{"compound": "near-interface N_O in an a-HfO2/a-InGaZn4O7 stack", "system": "1.7 Å from interface 2 in a-HfO2, coordinated by 3 Hf", "method": "DFT-HSE06", "remark": "one site in one model; a metastable level; includes a wider rearrangement of the stack; this method missed its lab check; includes rebonding", "charge transition level above the a-InGaZn4O7 VBM for 0 → -1, at the fixed geometry of the initial charge state [eV]": 3.31, "relaxation energy after the vertical transition from charge 0 to -1 [eV]": 1.48, "charge transition level above the a-InGaZn4O7 VBM for -1 → 0, at the fixed geometry of the initial charge state [eV]": 0.41, "relaxation energy after the vertical transition from charge -1 to 0 [eV]": 1.42, "mass-weighted displacement ΔQ between charge states 0 and -1 [amu^½ Å]": 20.0}